Simulation summary

Cu hopping along the Rh/TiN coincidence interface (Rh(111) ∥ TiN(111), Ti-terminated), coincidence-site match of 16:13 surface cells, θ = 13.9°, TiN strain -0.4%, -0.4% | PBEsol (remark: the same calculation in r2SCAN missed its lab check; an idealized interface; metastable, as the host can rebuild around the defect) | energy of substitutional Cu paired with an Rh-site vacancy, relative to the lowest-energy Cu state there: 1.48 eV